Simulation summary

formula & space group & case & method & remark & result & measured \\
\hline
corundum-type gallium oxide & - & - & HSE06@PBE & - & theoretical band gap 4.42 eV & band gap 5.1 eV (α, corundum) \\
Ir$_{4}$Fe$_{4}$Cr & I4/mmm & - & r2SCAN & doubtful & transverse speed of sound in a polycrystal 2.522 km/s; elastic Debye temperature 354.4 K & - \\
alpha-copper(II) orthovanadate & - & Ru at the vanadium position ($\mathrm{Ru_{V}}$), 1 in 4 & PBEsol+DMFT & - & largest lasting moment of a d shell in the paramagnet 0.881 μB; largest instantaneous moment of a d shell 1.526 μB & - \\
PtSn$_{2}$Se$_{6}$ & R-3 & nanosheet, 2 layers & LDA & - & electron affinity 4.85 eV & - \\
Cu$_{3}$W$_{3}$MoYO$_{12}$ & R-3 & - & r2SCAN & doubtful: differences from other cells or methods may come from unequal k-meshes, smearings or other settings & largest spin moment on one atom 1.565 μB & - \\
Pt4Pd3Sb & C2/m & - & r2SCAN & - & density of states within about 0.4 eV of the Fermi level 0.945 states/eV per atom & - \\
La2NiCuGe2 & P-6m2 & Lu substituting for La, 1 in 8 & HSE06 & - & substitution energy 0.29 eV & - \\
CaTl3 & Pm-3m & (111) surface, 22.0 Å film & HISS & - & density of states within about 0.2 eV of the Fermi level 0.460 states/eV per atom & - \\
W$_{2}$S$_{5}$O & C2/m & - & r2SCAN & - & mean distance from O to its nearest neighbour 1.902 Å; mean distance from S to its nearest neighbour 2.237 Å & - \\
SrBaGe$_{2}$ & Pmc2$_{1}$ & (010) slab, 18.8 Å film & r2SCAN & - & theoretical band gap 0.00 eV & - \\
NiRu$_{3}$Mo$_{2}$ & P-6m2 & (11-20) slab, 5.4 Å film & LDA & - & net moment 0.00 μB per atom & - \\
InZnAgTe$_{3}$ & Cm & - & HSE06 & - & lattice constant a 14.93 Å; lattice constant b 4.489 Å; lattice constant c 6.412 Å; density 5.740 g/cm³; mean distance to the nearest neighbour 2.697 Å; β of the conventional cell 115.4 ° & - \\